intermetallic CoMo2 (Fmmm) / MACE-MPA-0 (machine-learned potential) (remark: without LO-TO splitting) / highest optical phonon frequency at Γ 201 cm^-1
Fe3GaC (iron gallium carbide) (Pm-3m), antiferromagnetic order between adjacent (111) planes / PBEsol / DOS near EF (about ±0.4 eV) 0.962 states/eV per atom / maximum local spin moment 1.541 μ_B
LaLi2AlO4 (C2/m), at 10 GPa / PBEsol / calculated density 4.634 g/cm3 / mean nearest-neighbour distance 1.893 angstrom / mean Li-site bond distance (CN = 2) 1.838 angstrom
MnO (manganese(II) oxide) (P42/mmc), constrained to the CuO lattice / PBE+U / DOS near EF (about ±0.2 eV) 0.409 states/eV per atom / average Fermi velocity 3.691 10⁵ m/s / spin polarisation near the Fermi level 33.71 % / maximum local spin moment 4.019 μ_B [observed: unstrained MnO (rock-salt, Fm-3m): ordered moment 4.7 μB (for Mn)]